Relaxed structures from a DFT study of the gas-phase protolysis Ti(NH2)3I + NH3 → Ti(NH2)4 + HI

They can include metastable forms and fragments. Learned potentials proposed many of the starting structures.

The reactants' complex (9 H, 1 I, 4 N and 1 Ti atoms, singlet), relaxed in ωB97X-D3(BJ):
15
pbc="F F F"
Ti 0.399 0.131 0.014
I 0.676 2.811 -0.006
N 0.164 -0.819 -1.598
H 0.698 -0.583 -2.427
H -0.367 -1.665 -1.748
N -0.27 -0.833 1.497
H -1.22 -0.857 1.84
H 0.342 -1.342 2.118
N 2.243 -0.131 0.283
H 2.842 0.462 0.843
H 2.79 -0.811 -0.228
N -1.827 0.807 -0.113
H -2.07 1.423 0.657
H -2.501 0.049 -0.166
H -1.9 1.357 -0.963
